When neutral tellurium on the sulfur site (Te_S) (site 1 of 2) in monoclinic Mo3S3SeTe2 (space group Cm) (36-site supercell) is calculated with r²SCAN+D3(BJ), the average outward movement of the atoms coordinating the defect site is 0.057 Å and the maximum displacement of a host atom from its unrelaxed position is 0.092 Å.

We ran LDA on an orthorhombic Ni2Y3Si2(010) slab (space group Immm) (film thickness 8.1 Å) and found that its calculated energy band gap is 0.0 eV.

When Pt3Cu2Al3 (space group P4mm) is calculated with r²SCAN, the a is 3.947 Å and the lattice parameter c is 7.332 Å.

When the neutral scandium vacancy (V_Sc) in rhombohedral ScAsO3 (space group R3m) (35-atom cell, chemical potentials of the pure elements) is calculated with PET-OMat-S+D3(BJ) (machine-learned potential), the formation energy E_f is 9.3 eV.

When CaGaBSnO6 (space group R3) is calculated with HSE06, the calculated energy band gap is 4.7 eV.

When monoclinic Pb4At7I (space group Cm) is calculated with r²SCAN+rVV10, the electron band mass is 0.23 m_0.

We ran HSE06 on an arsenic-on-phosphorus substitution (As_P) in trigonal Rh9La3P2 (space group P-3m1) (1 in every 4 substituted) and found that its substitution energy E_sub is 1.3 eV.

When a tetragonal La5P4S(110) slab (space group I4/mmm) (film thickness 11.9 Å) is calculated with r²SCAN, the calculated energy band gap is 0.0 eV.

We ran PBEsol on the neutral platinum vacancy (V_Pt) (site 3 of 4) in tetragonal Sn2ZnPt9 (space group P4/mmm) (24-atom cell, chemical potentials of the pure elements) and found that its formation energy E_f is 1.1 eV.

We ran r²SCAN on a cubic Zn2ZrSc(110) slab (space group Fm-3m) (film thickness 11.6 Å) and found that its density of states N(E) averaged over approximately E_F ± 0.2 eV is 0.840 states/eV per atom.

We ran PBEsol on a tetragonal GaCu7Si2(100) slab (space group I4/mmm) (film thickness 5.9 Å) and found that its density of states N(E) averaged over approximately E_F ± 0.2 eV is 0.319 states/eV per atom.

When tetragonal PdLaGe2Si (space group I4mm) is calculated with PBEsol, the E_form is -0.8 eV per atom.